Calculated properties

Task: estimate the ωB97M-V//ωB97X-D3(BJ) result for the gas-phase dissociative electron attachment e⁻ + Sb(NEtMe)2(OH) → Sb(NEtMe)(OH)⁻ + NEtMe (remark: not checked against measurements).
Answer: 0 K thermochemical limit for the reaction 1.27 eV

Q: What does r2SCAN+rVV10 give for the etch step (*C)2(*CF)CF + F(g) → (*C)(*CF)CF2 + *C• (F• breaking the C-C back bond) on F-terminated diamond(100)-(2×1) with one F per dimer atom (1.01 nm² cell)?
A: The carbon-fluorine distance in the transition-state geometry, for the bond that forms is 1.76 Å, the r‡(C-C), bond cleaved in the reaction is 1.84 Å and the lower bound on the imaginary-mode wavenumber of the transition state is 294 1/cm.

Q: What does r2SCAN with HSE06 band edges give for Pd at an interstitial site in GaAl7N8 (Cm) (an ordered alloy) (remark: a lower state may be missing; not converged with the cell's size)?
A: The ZPL position for electron capture by a center of charge +1 is 3.22 eV, the Franck–Condon shift for electron capture at charge +1 is 0.64 eV and the 300 K emission peak width (FWHM) for capture of a CBM electron by the +1 charge state is 0.55 eV.

Task: estimate the DFT-r2SCAN result for an O atom (bonded to 3 In; 3.58 Å from the defect) at an O vacancy holding one H (charge -1; as H on metal; the missing O was bonded to 2 In and 2 Zn; nearest metals Zn at 1.7 Å, In at 2.2 Å, Zn at 2.3 Å, In at 2.6 Å and Zn at 3.7 Å) in amorphous In-Ga-Zn oxide (In:Ga:Zn = 3:1:1) (remark: such values missed their lab check; a learned potential made the glass; it may ionize in a larger cell; metals trap two of the electrons, and in HSE06 such forms are almost never as stable as charge +1).
Answer: ¹⁷O NMR quadrupolar coupling parameter C_Q 5.26 MHz and electric-field-gradient (EFG) asymmetry η 0.04

Task: estimate the DD-PBE0 result for an interstitial N2 molecule in amorphous In-Ga-Zn oxide (In:Ga:Zn = 10:1:1) (remark: a learned potential made the glass; not checked against measurements; a lower hop is often missed; one hop doesn't show how mobile it is).
Answer: standard deviation across sites next to voids of the minimum single-jump diffusion barrier of N2 (q = 0) 0.68 eV

Q: What does r2SCAN+rVV10//rev-vdW-DF2 give for WF6* dissociation to WF5* + F* on the (112) face of Si-terminated tetragonal WSi2 carrying 3.2 N(CH3)2 per nm² (1.24 nm² cell) (remark: the same calculation in rev-vdW-DF2 missed its lab check on clean surfaces' barriers; any barrier to entering the layer is left out)?
A: The saddle-point energy with respect to the gaseous reactant is -1.06 eV.

Q: What does PBEsol on HSE06 geometries give for Mg on Al's site next to Zn on Al's site in wurtzite AlN (P63mc) (charge 0, spin 1, about Cs symmetry, nucleus: Mg with 4 N at 2.00 to 2.06 Å, part of the defect, 2.06 Å from the atom with the most spin)?
A: The ²⁵Mg quadrupolar coupling constant CQ is 7.44 MHz and the net spin within the atom's Voronoi cell is 0.011 electrons.

Task: estimate the optB88-vdW//rev-vdW-DF2 result for the reaction Ti(N(CH3)2)2Cl2* → Ti(N(CH3)2)2Cl* + Cl* on Al-terminated Al3Ti(110) precovered with 2.9 CH3CH(CH2)CH3 per nm² (1.4 nm² cell) (remark: the same calculation in rev-vdW-DF2 missed its lab check on clean surfaces' barriers; the barrier may be too high, as the path starts above the reactants' lowest state; the layer rearranges into a higher form than its reference, and a lower one may exist; the search may have missed a lower arrangement of the layer).
Answer: saddle-point energy with respect to the gaseous reactant -0.59 eV and ΔEa,app (covered − clean), with gas-phase reference states 1.12 eV